{"compound": "BaPb3", "space_group": "R-3m", "system": "(0001) surface, 22.9 Å film", "method": "PBEsol", "specific surface energy [J/m^2]": 0.45}
{"compound": "zirconium titanium nitride Zr2TiN3", "space_group": "#164", "system": "Hf_Ti, 1 in 4", "method": "PBEsol", "density of states N(E) averaged over approximately E_F ± 0.4 eV [states/eV per atom]": 0.345}